Computed values

ωB97M-V//ωB97X-D3(BJ) gives ScCl$_{2}$(SH)(g) dissociating to ScCl$_{2}$(g) and SH(g) (remark: not checked against measurements; unsure, as CCSD(T) disagrees) a bond dissociation energy (BDE) at 0 K of 3.87 eV. PBE0-D3(BJ)//ωB97X-D3(BJ) predicts that the unimolecular decomposition of SeOBr$_{2}$(g) to SeOBr(g) and Br(g) (remark: not checked against measurements) has a bond dissociation energy (BDE) at 0 K of 1.72 eV. CCSD(T)//ωB97X-D3(BJ) predicts that ZrF$_{2}$(OH)$_{2}$(g) dissociating to ZrF$_{2}$(OH)(g) and OH(g) (remark: not checked against measurements) has a bond dissociation energy (BDE) at 0 K of 5.54 eV. B2GP-PLYP-D3(BJ)//ωB97X-D3(BJ) gives the gas-phase dissociation Zr(NH2)2(NMe2) → Zr(NH2)2 + NMe2 (remark: not checked against measurements; a ground state's spin is unsure) a bond dissociation energy (BDE) at 0 K of 4.15 eV.